DFT results

## Pd3PtAl8 in Pm-3m
SCAN+rVV10 results
E_f: -0.9 eV atom⁻¹

## TiTeH2 in R-3m
rVV10 results
single-crystal elastic constant C33: 56.84 GPa
single-crystal elastic constant C44: 3.95 GPa
VRH Poisson's ratio: 0.324

## CaMgW2O8 in I-4
DFT-PBEsol results
remark: doubtful: the cell is unstable against strain in DFT
Hill-averaged shear modulus GH: 13.58 GPa
Hill-averaged Young's modulus: 38.78 GPa
VRH Poisson's ratio: 0.428
longitudinal sound velocity vl (polycrystalline): 4.051 km/s
S-wave velocity of the polycrystalline material: 1.440 km/s
Debye temperature from elastic wave velocities: 213.8 K

## RuRhP in F-43m
PET-OMAD-S (machine-learned potential) results
average volume per atom: 14 Å^3/atom